First-principles data

At the r²SCAN level, MgCoGa5 in P4/mmm shows an interband ε2 (0.5 eV) of 55, an interband ε2 (0.75 eV) of 40, an interband ε2 (1 eV) of 36, an interband ε2 (1.25 eV) of 51, an interband ε2 (1.5 eV) of 54 and an interband ε2 (2 eV) of 32. At the r²SCAN level, CaRhAs2 in Pnma shows a reflectance (450 nm) of 45 %, a reflectance (550 nm) of 48 %, a reflectance (633 nm) of 44 % and a reflectance (650 nm) of 43 %.